1. Si(111) with each surface Si atom capped by one hydrogen atom, reaction Si-H* + SiH(NMe2)3 → Si-SiH(NMe2)2* + HNMe2 (ligand exchange on a hydrogen-ended surface), slab area 1.15 nm² per cell: rev-vdW-DF2//r²SCAN+rVV10 (remark: not checked against measurements) reactant E$_{ad}$ (negative for exothermic adsorption) -0.54 eV, energy of reaction ΔE$_r$ (reactants and products both separated) 0.17 eV, reaction energy from isolated reactants to adsorbed products (before desorption) -0.25 eV, desorption energy E$_{des}$ of the gaseous product 0.42 eV
2. a single Sb adatom on α-cristobalite SiO2(101) with 2.4 OSiMe3 and 2.4 OH per nm², unreacted with the surface: rev-vdW-DF2 (remark: the same calculation in r2SCAN+rVV10 missed its lab check; an atom lies within the surface) binding energy relative to the free atom (positive = bound) 0.24 eV
3. pristine Al(111), Co atom (in C6H5CoO; bonded to 6 C, and to 3 Al of the surface) of the adsorbed product of the step CoCp(CO)2 → Co(C5H5)(CO)* + CO*, surface coverage 0.91 nm⁻²: r²SCAN ΔSCF on r²SCAN+rVV10 geometries (remark: its lab check passed, but had no case like this; its calibration, in a metal, may not carry over; the product may have lower forms; less sure for a transition metal in a compound) Co 2p3/2 binding energy (referenced to the Fermi level, calibrated to one measured line) 779.18 eV
4. clean m-HfO$_2$(001), Si atom (bonded to 3 H and N, and to O and Hf of the surface) of intact adsorbed trisilylamine, surface coverage 0.95 nm⁻²: HSE06 ΔSCF on r²SCAN+rVV10 geometries (remark: its lab check passed, but had no case like this; the surface is metastable, as it has a lower form; at best metastable, as a reacted form is lower; a bond of the surface opens) Si 2p3/2 BE (vs. E$_{vac}$ of the adsorbate-free surface, one-point calibration to experiment) 107.38 eV
5. gaseous Si(NMe2)2(OEt), name: bis(dimethylamido)(ethoxo)silicon: G0W0@ωB97X-D3(BJ)//ωB97X-D3(BJ) (remark: not checked against measurements) IE of occupied level 1, numbered from the top with degenerate levels merged 7.1 eV, IE of occupied level 2, numbered from the top with degenerate levels merged 8.6 eV, IE of occupied level 3, numbered from the top with degenerate levels merged 9.2 eV, IE of occupied level 4, numbered from the top with degenerate levels merged 10.9 eV, IE of occupied level 5, numbered from the top with degenerate levels merged 11.3 eV, IE of occupied level 6, numbered from the top with degenerate levels merged 12.3 eV
6. α-aluminium oxide (space group #167), interstitial tungsten atom, charge +2, spin 1, about S6 symmetry, nucleus: Al with 6 O at 1.78 to 2.18 Å, 2.31 Å from the atom with the most spin, mean of 2 alike: DD-PBE0 on HSE06 geometries ²⁷Al quadrupolar coupling constant -8.87 MHz, N↑ − N↓ in the atom's Voronoi cell 0.004 electrons
7. fluorinated bixbyite In2O3(111), with 3.4 F per nm², ligand transfer F* + SiCl3(CH3) → Cl* + SiFCl2(CH3), which hands Cl to a top In atom (originally bonded to 3 O and 3 F), 1.78 nm² cell: RPBE//r²SCAN+rVV10 (remark: r2SCAN+rVV10 missed its lab check on barriers; the reagent may bind far more strongly at the surface's O) forward activation barrier starting from the adsorbed reactant 1.35 eV, overall barrier height with desorption, max(E$_j$ − E$_i$) for state j after state i 1.71 eV
8. non-crystalline Ga-Zn oxide of metal composition Ga:Zn = 1:1, O atom (bonded to 2 Ga and 1 Zn; 3.09 Å from the defect) at interstitial H (charge +1; as a hydroxyl; nearest metals Ga at 2.3 Å, Ga at 2.3 Å, Zn at 2.4 Å, Ga at 2.7 Å and Zn at 3.0 Å): r2SCAN (remark: not checked against measurements; a learned potential made the glass; includes a lasting rearrangement of the glass; without the cell's charged background, about 0.2 eV higher per unit of positive charge; with the core hole its sign may differ) initial-state O 1s core-level shift (CLS) from the mean O binding energy in the defect-free film 0.19 eV, initial-state O 1s core-level shift (CLS) from the same atom's binding energy in the pristine structure -0.04 eV
9. amorphous InGaZnO_x (In/Ga/Zn molar ratio 10/1/1), In atom (bonded to 5 O; 3.78 Å from the defect) at an O vacancy holding one H (charge +1; as H on metal; the missing O was bonded to 1 In, 1 Ga and 1 Zn; nearest metals Ga at 1.8 Å, Zn at 2.0 Å, In at 2.2 Å, In at 3.3 Å and In at 3.7 Å): LAK on r²SCAN geometries (remark: such values missed their lab check, which had only other elements; a learned potential made the glass; the structure isn't a minimum in HSE06) ¹¹⁵In C_Q -186 MHz
10. the reaction MoI4* + SiCl3* → MoI3* + SiCl3I* on Si-terminated Mo5Si3(110): r²SCAN+rVV10//rev-vdW-DF2 (remark: this method puts whole depositions too far uphill) reaction energy for separately adsorbed reactants and products -0.62 eV
11. cubic Sc2O3 (space group Ia-3), Al on Sc's site, on the Sc site with 6 O neighbours at a mean 2.12 Å, net spin 1 μB at charge +1 and 0 μB at charge 0, in a metastable form at charge 0: DD-r²SCAN (0/+1) charge transition level above the VBM 1.30 eV, (0/+1) charge transition level below the CBM 5.41 eV
12. bare Ge(100) surface with buckled (asymmetric) dimers ordered p(2×2), reaction WF5* → WF4* + F* (further dissociation; following WF6 → WF5* + F*; the grafted W is bonded to one Ge of the surface), periodic surface cell, 1.28 nm²: r²SCAN+rVV10 (remark: not checked against measurements) barrier height 0.60 eV, activation energy of the reverse reaction 0.36 eV